{"formula": "gas-phase reaction BH3(NHMe2) → BH3 + HNMe2", "xc": "a collision-limit estimate on ωB97M(2)//PBE0-D3(BJ)", "remark": "not checked against measurements", "log10 of an upper bound on the high-pressure rate constant in s⁻¹ (200 °C)": 1.1, "log10 of an upper bound on the high-pressure rate constant in s⁻¹ (300 °C)": 4.0, "log10 of an upper bound on the high-pressure rate constant in s⁻¹ (400 °C)": 6.1}
{"formula": "bare Pt(111)", "case": "one impact of a neutral 6.8 eV Xe atom, incident at 45° from the normal, on a line that passes 0.97 Å from Pt at the top and 1.34 Å from Pt at the top, slab at 0 K, at the moment of the greatest force on the projectile", "xc": "PBEsol on r²SCAN geometries", "remark": "not checked against measurements; one trajectory, not a mean", "potential energy (relative to the slab at rest and the projectile far away) [eV]": 2.23}
{"formula": "bare m-HfO2(-111) surface", "case": "etch step *Hf + *OH + HBr(g) → *Hf-Br + H2O(g) (HBr turning OH into H2O; once the site has reacted with 1 HBr), lateral cell area of 1.31 nm²", "xc": "RPBE//r²SCAN+rVV10", "remark": "not checked against measurements; other bonds change too", "reaction energy (from the separated reactants to the separated products) [eV]": 0.03, "desorption energy of the gaseous product [eV]": 0.19}
{"formula": "otherwise Br-saturated Si(001)(2×1)", "case": "reaction SiHCl3(g) → SiHCl2* + Cl* (dissociative adsorption) at the two atoms of one dimer (bare Si and bare Si), 2.36 nm² slab cell", "xc": "RPBE//r²SCAN+rVV10", "remark": "r2SCAN+rVV10 missed its lab check on barriers", "activation barrier (from the adsorbed state) [eV]": 0.38, "transition-state energy (relative to the separated reactants) [eV]": 0.75, "reverse barrier [eV]": 1.36, "overall barrier (largest rise from any state to a later one) [eV]": 0.75}
{"formula": "gas-phase dissociation ZnEt(vinyl) → ZnEt + C2H3", "xc": "PBE0-D3(BJ)//ωB97X-D3(BJ)", "remark": "not checked against measurements", "bond dissociation energy at 0 K [eV]": 3.26}
{"formula": "gaseous MgCl(NCO)⁻", "case": "doublet, anion of: chloro(isocyanato)magnesium", "xc": "ωB97X-D3(BJ)", "Mg-Cl distance [Å]": 2.298, "Mg-N distance [Å]": 1.981, "Cl-Mg-N angle [degrees]": 116}
{"formula": "zinc oxide", "case": "Sn replacing Zn, ground-state configuration in each charge state", "xc": "DD-r²SCAN", "remark": "unreliable, as a carrier is only weakly bound; not checked against measurements", "lowest principal value of the elastic dipole (positive if it expands the crystal) (charge +1, Fermi level at the valence band top) [eV]": 11.0, "middle principal value of the elastic dipole (positive if it expands the crystal) (charge +1, Fermi level at the valence band top) [eV]": 12.9, "highest principal value of the elastic dipole (positive if it expands the crystal) (charge +1, Fermi level at the valence band top) [eV]": 12.9}
{"formula": "H2O adsorbed on bare Re(0001)", "case": "coverage 0.95 per nm², intact", "xc": "rev-vdW-DF2", "remark": "the same calculation in r2SCAN+rVV10 missed its lab check", "adsorption energy (negative if bound) [eV]": -0.58}